Simulation summary

harmonic transition-state theory on RPBE//rev-vdW-DF2 run on hfac ligand transfer from SiHOC(CF3)(CHC(CF3)(O))* to the Ru(0001) surface to give SiH*, hfac: hexafluoroacetylacetonate finished: log10 of the rate constant of the forward reaction in s⁻¹ at 200 °C = 9.1, log10 of the rate constant of the forward reaction in s⁻¹ at 300 °C = 9.7, log10 of the rate constant of the forward reaction in s⁻¹ at 400 °C = 10.2, base-10 logarithm of the per-site reverse rate constant in s⁻¹ at 300 °C and unit coverages = 8.3
harmonic transition-state theory on RPBE//rev-vdW-DF2 run on the reaction CH2C(C)O* → CHC(C)O* + H* on Mo(111) finished: log10 of the rate constant of the forward reaction in s⁻¹ at 200 °C = 2.9, log10 of the rate constant of the forward reaction in s⁻¹ at 300 °C = 4.7, log10 of the rate constant of the forward reaction in s⁻¹ at 400 °C = 5.9, base-10 logarithm of the per-site reverse rate constant in s⁻¹ at 300 °C and unit coverages = 3.5
harmonic transition-state theory on r²SCAN+rVV10//rev-vdW-DF2 run on the reaction SiClN(C(CH3)(NCH3))(CH3)* → Me-amd* + SiCl* on Si-terminated MnP-type RhSi(011) (axes b < a < c), Me-amd: N,N'-dimethylacetamidinate (remark: the same calculation in rev-vdW-DF2 missed its lab check on barriers) finished: log10 of the rate constant of the forward reaction in s⁻¹ at 200 °C = 4.9, log10 of the rate constant of the forward reaction in s⁻¹ at 300 °C = 6.4, log10 of the rate constant of the forward reaction in s⁻¹ at 400 °C = 7.4
harmonic transition-state theory on RPBE//rev-vdW-DF2 run on the reaction AlHI2* → AlI2* + H* on Al/Ni-terminated NiAl(110) finished: log10 of the rate constant of the forward reaction in s⁻¹ at 200 °C = 13.0, log10 of the rate constant of the forward reaction in s⁻¹ at 300 °C = 13.1, log10 of the rate constant of the forward reaction in s⁻¹ at 400 °C = 13.1, base-10 logarithm of the per-site reverse rate constant in s⁻¹ at 300 °C and unit coverages = 11.5, reactive sticking coefficient at 300 °C (log10) = 0.0
harmonic transition-state theory on RPBE//rev-vdW-DF2 run on Hf(NH)* → Hf* + NH* on the Hf/N-terminated HfN(100) surface (remark: the program warned about an electronic state) finished: log10 of the rate constant of the forward reaction in s⁻¹ at 200 °C = -12.3, log10 of the rate constant of the forward reaction in s⁻¹ at 300 °C = -8.0, log10 of the rate constant of the forward reaction in s⁻¹ at 400 °C = -5.0, base-10 logarithm of the per-site reverse rate constant in s⁻¹ at 300 °C and unit coverages = 8.7
harmonic transition-state theory on rev-vdW-DF2 run on H-transfer step from adsorbed CHCHCHCHCH to the W(110) surface, CHCHCHCHCH* → CHCHCHCHC* + H* (remark: this method missed its lab check on barriers) finished: log10 of the rate constant of the forward reaction in s⁻¹ at 200 °C = 9.8, log10 of the rate constant of the forward reaction in s⁻¹ at 300 °C = 10.5, log10 of the rate constant of the forward reaction in s⁻¹ at 400 °C = 10.9, base-10 logarithm of the per-site reverse rate constant in s⁻¹ at 300 °C and unit coverages = 4.8
harmonic transition-state theory on RPBE//rev-vdW-DF2 run on the reaction SiC* → C* + Si* on Al/Sc-terminated Al3Sc(111) finished: log10 of the rate constant of the forward reaction in s⁻¹ at 200 °C = 4.5, log10 of the rate constant of the forward reaction in s⁻¹ at 300 °C = 5.9, log10 of the rate constant of the forward reaction in s⁻¹ at 400 °C = 6.9
harmonic transition-state theory on r²SCAN+rVV10//rev-vdW-DF2 run on bond scission of adsorbed SiI3CH3 that gives CH3* and SiI3* on Si-terminated C54-type TiSi2(111) (remark: the same calculation in rev-vdW-DF2 missed its lab check on barriers; only an estimate, as no saddle converged) finished: log10 of the rate constant of the forward reaction in s⁻¹ at 200 °C = -1.8, log10 of the rate constant of the forward reaction in s⁻¹ at 300 °C = 0.9, log10 of the rate constant of the forward reaction in s⁻¹ at 400 °C = 2.8, base-10 logarithm of the per-site reverse rate constant in s⁻¹ at 300 °C and unit coverages = -3.1, reactive sticking coefficient at 300 °C (log10) = -11.0
harmonic transition-state theory on optB88-vdW//rev-vdW-DF2 run on reaction CHC* + O* → C2* + OH* on the Rh(211) surface (remark: the same calculation in rev-vdW-DF2 missed its lab check on barriers) finished: common logarithm of the rate constant of the forward reaction in s⁻¹ per site, at 200 °C and unit coverages = -7.6, common logarithm of the rate constant of the forward reaction in s⁻¹ per site, at 300 °C and unit coverages = -4.0, common logarithm of the rate constant of the forward reaction in s⁻¹ per site, at 400 °C and unit coverages = -1.4, base-10 logarithm of the per-site reverse rate constant in s⁻¹ at 300 °C and unit coverages = -1.6
harmonic transition-state theory on optB88-vdW//rev-vdW-DF2 run on Ta(CH3)2* + H* -> Ta(CH3)* + CH4* step on the Si-terminated TaSi2(10-12) slab (remark: the same calculation in rev-vdW-DF2 missed its lab check on barriers) finished: common logarithm of the rate constant of the forward reaction in s⁻¹ per site, at 200 °C and unit coverages = 4.7, common logarithm of the rate constant of the forward reaction in s⁻¹ per site, at 300 °C and unit coverages = 6.2, common logarithm of the rate constant of the forward reaction in s⁻¹ per site, at 400 °C and unit coverages = 7.3, base-10 logarithm of the per-site reverse rate constant in s⁻¹ at 300 °C and unit coverages = 0.4
harmonic transition-state theory on rev-vdW-DF2 run on the reaction SiHCl2* → SiHCl* + Cl* on Mo/Si-terminated tetragonal MoSi2(110) (remark: this method missed its lab check on barriers) finished: log10 of the rate constant of the forward reaction in s⁻¹ at 200 °C = 11.9, log10 of the rate constant of the forward reaction in s⁻¹ at 300 °C = 12.1, log10 of the rate constant of the forward reaction in s⁻¹ at 400 °C = 12.3, base-10 logarithm of the per-site reverse rate constant in s⁻¹ at 300 °C and unit coverages = 9.1
harmonic transition-state theory on optB88-vdW//rev-vdW-DF2 run on bond cleavage in MoO(NH2)Cl3* yielding MoO(NH)Cl3* and H* on the Mo/N-terminated (001) facet of β-phase Mo2N (remark: the same calculation in rev-vdW-DF2 missed its lab check on barriers) finished: log10 of the rate constant of the forward reaction in s⁻¹ at 200 °C = -1.8, log10 of the rate constant of the forward reaction in s⁻¹ at 300 °C = 0.9, log10 of the rate constant of the forward reaction in s⁻¹ at 400 °C = 2.8, base-10 logarithm of the per-site reverse rate constant in s⁻¹ at 300 °C and unit coverages = 1.4
harmonic transition-state theory on RPBE//rev-vdW-DF2 run on reaction IrCp(CO)* → Ir(CO)* + (Cp)* on Ir(211) (remark: no saddle, as the path falls straight to the products) finished: log10 of the rate constant of the forward reaction in s⁻¹ at 200 °C = 9.7, log10 of the rate constant of the forward reaction in s⁻¹ at 300 °C = 10.3, log10 of the rate constant of the forward reaction in s⁻¹ at 400 °C = 10.7, base-10 logarithm of the per-site reverse rate constant in s⁻¹ at 300 °C and unit coverages = 4.5
harmonic transition-state theory on rev-vdW-DF2 run on reaction AlH2(Cp)* → AlH(Cp)* + H* on Al-terminated γ-TiAl(110) (remark: this method missed its lab check on barriers; a bond is so stretched that an adsorbate may be little more than its pieces; the saddle has no imaginary mode on a rigid slab; the path may not begin at the reactant's pose) finished: log10 of the rate constant of the forward reaction in s⁻¹ at 200 °C = 10.7, log10 of the rate constant of the forward reaction in s⁻¹ at 300 °C = 11.0, log10 of the rate constant of the forward reaction in s⁻¹ at 400 °C = 11.3
harmonic transition-state theory on RPBE//rev-vdW-DF2 run on reaction Ti(N(CH3)2)2(NH)Cl2* → Ti(N(CH3)2)2Cl2* + NH* on N/Ti-terminated TiN(100) finished: log10 of the rate constant of the forward reaction in s⁻¹ at 200 °C = -9.6, log10 of the rate constant of the forward reaction in s⁻¹ at 300 °C = -5.6, log10 of the rate constant of the forward reaction in s⁻¹ at 400 °C = -2.8, base-10 logarithm of the per-site reverse rate constant in s⁻¹ at 300 °C and unit coverages = 2.0
harmonic transition-state theory on rev-vdW-DF2 run on decomposition of *Al(CH3)3 to *Al(CH3)2 and *CH3 over Al-terminated θ-CuAl2(001) already covered by 21.9 Cu adatoms per nm², periodic surface cell of 1.46 square nanometres (remark: this method missed its lab check on clean surfaces' barriers; the surface itself rearranges; the layer rearranges into a lower form than its reference; an adsorbed state may be short-lived; the layer has a lower arrangement that the search missed; the barrier may be too high, as the path starts above the reactants' lowest state; counts from the reactant's rearranged layer; the top may be too high, as its layer is in a higher form than the reactant's; the layer is metastable) finished: log10 of the rate constant of the forward reaction in s⁻¹ at 200 °C = 7.2, log10 of the rate constant of the forward reaction in s⁻¹ at 300 °C = 8.2, log10 of the rate constant of the forward reaction in s⁻¹ at 400 °C = 8.9